First-principles data

## CaCuAs (space group No. 187), neutral Ca vacancy, vs. pure elements, 24 atoms/cell
MACE-MPA-0 (machine-learned potential) results
formation enthalpy: 3.15 eV

## In4Al2P5Sb (space group P1), neutral Sb interstitial, 48-atom cell, from the pure elements
HSE06 results
remark: doubtful: it includes the strain energy of another functional's geometry
formation enthalpy: 4.31 eV

## GeSeTe (space group No. 5), neutral Se vacancy, vs. pure elements, 36 atoms/cell
HSE06 results
remark: doubtful: it includes the strain energy of another functional's geometry
formation enthalpy: 1.30 eV

## Ti4NiAgAl6 (space group Imm2), neutral Al vacancy (site 2 of 6), 24-atom cell, from the pure elements
LDA results
remark: doubtful: it includes the strain energy of another functional's geometry
formation enthalpy: 2.40 eV

## In8N5P3 (space group No. 6), neutral H interstitial, vs. pure elements, 32 atoms/cell
WC results
remark: doubtful: it includes the strain energy of another functional's geometry
formation enthalpy: 0.32 eV

## NbCr (space group No. 221), neutral Cr vacancy, Cr-rich case, periodic cell with 32 atoms
PET-OMat-S (machine-learned potential) results
formation enthalpy: 1.63 eV

## Zr3C2 (space group No. 166), neutral Zr vacancy (6-fold site), C-rich case, periodic cell with 35 atoms
r²SCAN results
formation enthalpy: 5.89 eV

## IrCoNiAl3 (space group No. 38), neutral Co vacancy, vs. pure elements, 24 atoms/cell
PET-OMat-S (machine-learned potential) results
formation enthalpy: 0.81 eV

## TiSn3S7Se (space group R3m), neutral S vacancy (site 2 of 3), 24-atom cell, from the pure elements
PBEsol results
formation enthalpy: 1.01 eV

## InCoSb (space group No. 216), neutral In vacancy, vs. pure elements, 24 atoms/cell
LDA results
remark: doubtful: it includes the strain energy of another functional's geometry
formation enthalpy: 1.66 eV

## NiAuAgIn2 (space group No. 156), neutral native Ag interstitial, vs. pure elements, 30 atoms/cell
r²SCAN results
remark: doubtful: the cell, or its vacuum, may be too small for this result
formation enthalpy: 0.71 eV

## SnGe2Si4 (space group No. 44), neutral Ge on the Sn site (next to 2 Ge and 2 Si), vs. pure elements, 28 atoms/cell
optB88-vdW results
remark: doubtful: it includes the strain energy of another functional's geometry
formation enthalpy: -0.52 eV

## Hg2Zn2STe3 (space group No. 8), neutral Te on the Hg site (next to 2 S and 2 Te), vs. pure elements, 32 atoms/cell
BEEF-vdW results
remark: doubtful: it includes the strain energy of another functional's geometry
formation enthalpy: 1.08 eV

## CoPdSi4 (space group No. 166), neutral Pd vacancy, vs. pure elements, 24 atoms/cell
r²SCAN results
formation enthalpy: 2.65 eV

## CaLaAgSi3 (space group No. 69), neutral native Si interstitial, vs. pure elements, 24 atoms/cell
r²SCAN results
formation enthalpy: 2.20 eV

## Fe2PtPdNi8 (space group No. 123), neutral Ni vacancy (site 3 of 3), vs. pure elements, 48 atoms/cell
r²SCAN results
formation enthalpy: 1.40 eV

## Ti2Mo2S5Te3 (space group No. 156), neutral Te vacancy (site 3 of 3), vs. pure elements, 36 atoms/cell
MS-PBEl results
remark: doubtful: it includes the strain energy of another functional's geometry
formation enthalpy: 2.33 eV

## Pd3Ni3Ge2Si (space group P31m), neutral Ge-on-Ni antisite, 27-atom cell, from the pure elements
PET-OMat-S (machine-learned potential) results
formation enthalpy: 2.37 eV

## Zr2MoSi6 (space group No. 21), neutral Zr vacancy, vs. pure elements, 36 atoms/cell
LDA results
remark: doubtful: it includes the strain energy of another functional's geometry
formation enthalpy: 4.57 eV

## AuCu7 (space group No. 225), neutral Au on the Cu site (next to 12 Cu), Cu-rich case, periodic cell with 32 atoms
r²SCAN results
formation enthalpy: -0.44 eV

## BaRhPtIn2 (space group No. 129), neutral Pt vacancy, vs. pure elements, 30 atoms/cell
r²SCAN results
formation enthalpy: 1.86 eV

## Al7P3As4 (space group No. 160), neutral As vacancy (site 4 of 4), vs. pure elements, 42 atoms/cell
LDA results
remark: doubtful: it includes the strain energy of another functional's geometry
formation enthalpy: 4.09 eV

## Mg2ScSn (space group No. 123), neutral Sc on the Sn site, vs. pure elements, 32 atoms/cell
PBEsol results
formation enthalpy: 2.60 eV

## Ga3BNAs3 (space group No. 1), neutral H interstitial, vs. pure elements, 32 atoms/cell
BEEF-vdW results
remark: doubtful: it includes the strain energy of another functional's geometry
formation enthalpy: 0.05 eV